{"compound": "InSe", "space_group": "P63mc", "method": "r2SCAN+D3(BJ)", "elastic tensor component C33 [GPa]": 32.06, "elastic tensor component C44 [GPa]": 8.90, "Poisson's ratio from the Hill-averaged bulk and shear moduli": 0.265}